Compound & Case & Method & Remark & ΔE_vac vs. the unmodified surface (referenced to the potential deep in the slab) [eV] \\
\hline
initially bare amorphous HfO2 surface at an adsorbed HCl coverage of 2.5 nm⁻² & 1.20 nm^2 surface supercell & HSE06//r2SCAN+rVV10 & a rebuilt layer, which a real surface needn't reach; one patch of a glass that a learned potential made & -0.05 \\
AlN(10-10), with one NH2 on each top Al and one H on each top N, after adsorbing 8.6 HCl per nm² & 0.93 nm² cell & RPBE//r2SCAN+rVV10 & - & 1.83 \\